1. C12H12BrNO5 [P21]: r2SCAN+rVV10 volume 10.0 Å³ per atom
2. NiRh8 [I4/mmm]: r²SCAN electrons per atom (filled shells, Ni 3d) 8.7, band centre from the Fermi level (filled shells, Ni 3d) -2.13 eV, electrons per atom (filled shells, Rh 4d) 8.1, band centre from the Fermi level (filled shells, Rh 4d) -3.16 eV
3. ZrLa2Se5 [Pnma, no. 62]: r2SCAN+rVV10 hole mass (along c) 0.35 m_e, hole mass (along b) 0.48 m_e, hole mass (along a) 1.1 m_e
4. Fe4VSc [F-43m, no. 216]: r²SCAN nearest neighbours (Fe–Fe) 2.44 Å, nearest neighbours (Sc–Fe) 2.87 Å, nearest neighbours (V–Fe) 2.87 Å